According to a mean-field microkinetic model on r2SCAN+rVV10//rev-vdW-DF2 (worse than guessing on published processes), the thermal ALD recipe for Ru on Ru(0001) that doses Ru(COD)(CO)3 before N2H4 (doses: 10 Pa for 2 s then 100 Pa for 10 s, with 5 s purges, cod: 1,5-cyclooctadiene) (remark: this model missed its lab check; the model has no sink for the precursor's carbon, so any that stays limits growth; no growth of Ru, with solid C favoured; that may be false, as this functional puts deposition too far uphill) has a net Ru growth per cycle (100 °C) of 0.00 atoms/nm², a net Ru growth per cycle (200 °C) of 0.00 atoms/nm² and a net Ru growth per cycle (300 °C) of 0.00 atoms/nm².